formula, symmetry, functional, result
ordered Cs0.5Li0.5PuSe2, #63, r2SCAN+rVV10, effective hole mass parallel to a 2.5 m_0; hole mass parallel to the c-axis 7.3 m_0
BiGaO3, Pcca, r2SCAN, "m*h,b 1.3 m_0; hole mass parallel to the c-axis 1.7 m_0; effective hole mass parallel to a 1.9 m_0"
AgNiInF6, #163, r2SCAN+U, hole effective mass in the ab plane 11 m_0; hole mass parallel to the c-axis 7.0 m_0
CuNbO3, #2, r2SCAN, m*h (16° off [01−1]) 0.97 m_0; m*h (14° off [011]) 3.8 m_0; mh* (15° from a*) 7.4 m_0